First-principles data

According to DFT-PBE, intermetallic RuRh(11-20) (space group R-3m, rhombohedral) (5.3 Å thick film) has a surface energy σ of 2.7 J m⁻². At the PET-OMAD-S (machine-learned potential) level, AsTeTi(100) (space group Immm, orthorhombic) (7.1 Å thick film) shows a surface energy σ of 1.1 J m⁻². At the SCAN level, the (11-20) surface plane of sodium beryllium arsenide (NaBeAs) (space group P63/mmc, hexagonal) (7.6 Å thick film) (remark: doubtful: it includes the strain energy of another functional's geometry) shows a surface energy σ of 0.9 J m⁻². According to DFT-r2SCAN, the (110) surface of SrCaPCl (space group P4/mmm) (6.1 Å film) has a surface energy σ of 0.3 J m⁻². According to DFT-PBEsol, HgSeTeZn(11-20) (space group P3m1, trigonal) (8.6 Å thick film) has a surface energy σ of 0.2 J m⁻². According to PET-OMat-S+D3(BJ) (machine-learned potential), ε-FeSi(001) (6.6 Å thick film) has a surface energy σ of 3.0 J m⁻². According to DFT-PBE, B2 CoGa(110) (10.2 Å thick film) has a surface energy σ of 1.4 J m⁻². At the AM05 level, the (11-20) surface of InGaP2 (space group P3m1) (6.1 Å film) (remark: doubtful: it includes the strain energy of another functional's geometry) shows a surface energy σ of 0.6 J m⁻². At the DFT-PBE level, the (001) surface of Ni3Sn4 (space group C2/m) (15.3 Å film) shows a surface energy σ of 0.9 J m⁻². According to DFT-PBEsol, the (110) surface of RePtS2Te2 (space group Imm2) (5.1 Å film) has a surface energy σ of 0.4 J m⁻². According to DFT-PBE, the (11-20) surface of NiCuIn (space group P3m1) (4.3 Å film) has a surface energy σ of 1.0 J m⁻². According to DFT (LDA), the (010) surface of Ba2SrSi6 (space group C2/m) (8.0 Å film) (remark: doubtful: it includes the strain energy of another functional's geometry) has a surface energy σ of 0.8 J m⁻². According to DFT (LDA), the (001) surface plane of ruthenium palladium nickel germanide (RuPd2NiGe2) (space group P-4m2, tetragonal) (19.5 Å thick film) (remark: doubtful: it includes the strain energy of another functional's geometry) has a surface energy σ of 1.6 J m⁻². According to DFT-r2SCAN, the (110) surface plane of manganese iridium germanide (Mn2IrGe) (space group F-43m, cubic) (6.2 Å thick film) (remark: doubtful: it includes the strain energy of another functional's geometry) has a surface energy σ of 0.8 J m⁻². At the revPBE level, δ-NTi(001) (4.2 Å thick film) (remark: doubtful: it includes the strain energy of another functional's geometry) shows a surface energy σ of 1.1 J m⁻². At the MACE-MPA-0 (machine-learned potential) level, rosiaite-type CaO6Sb2(11-20) (5.3 Å thick film) shows a surface energy σ of 1.2 J m⁻². At the DFT-PBEsol level, intermetallic NiCuAl(11-20) (space group P3m1, trigonal) (8.0 Å thick film) shows a surface energy σ of 1.8 J m⁻². According to DFT-PBEsol, Cd3SSeTe(100) (space group Imm2, orthorhombic) (8.9 Å thick film) (remark: doubtful: it includes the strain energy of another functional's geometry) has a surface energy σ of 0.3 J m⁻². At the PET-OMAD-S (machine-learned potential) level, GaIn2SeTe2(11-20) (space group P3m1, trigonal) (8.4 Å thick film) shows a surface energy σ of 0.3 J m⁻². According to DFT-PBEsol, the (100) surface plane of bismuth tantalum telluride (BiTaTe4) (space group Pmn21, orthorhombic) (7.8 Å thick film) has a surface energy σ of 0.3 J m⁻². At the DFT-PBE level, intermetallic MoNi(100) (space group P4/nmm, tetragonal) (11.0 Å thick film) shows a surface energy σ of 2.4 J m⁻². According to DFT-PBEsol, monoclinic GaInO3(100) (6.4 Å thick film) has a surface energy σ of 0.5 J m⁻². According to DFT-PBE, CsCl-type CsH(110) (10.9 Å thick film) has a surface energy σ of 0.2 J m⁻². At the PET-OMat-S (machine-learned potential) level, the (100) surface of InAl2Sb3 (space group I-4m2) (4.4 Å film) shows a surface energy σ of 0.4 J m⁻².